First-principles data

orthorhombic Ca1 Ge5 Pt2 Si1 Sr1 (Amm2) was studied in r²SCAN-L (remark: doubtful: it includes the strain energy of another functional's geometry), where its excess enthalpy over a mechanical mixture of Amm2 Sr2Pt2SiGe5 and Amm2 Ca2Pt2SiGe5 equals 0.565 meV atom⁻¹.